Simulation summary

Calculations on Co9Pt2Pd [P4/mmm] with EAM (force field) yield a frequency of the lowest Γ-point optical mode (negative values denote imaginary frequencies) of 74.00 cm^-1.
Calculations on CdZn3Te4 [P3m1] with PBEsol yield a frequency of the lowest Γ-point optical mode (negative values denote imaginary frequencies) of 26.98 cm^-1.